crystal  symmetry  method  remark  electron effective mass [electron masses]
Al3AsSb2  I-4m2  DFT-PBEsol  -  0.13
CsZnAs  P-6m2  PBEsol+D3  doubtful: the gap is so narrow that the bands may be inverted  0.04